Simulation summary

1. Mg_Cu substitutional defect at the θ-CuAl2 (211) twin interface, 1.36 solutes per nm² of boundary: DFT-PBEsol (remark: not checked against measurements; may include another fault beside the boundary; a lower, rearranged form isn't counted) segregation energy at the most favourable site relative to the corresponding bulk CuAl2 site, negative if bound -0.66 eV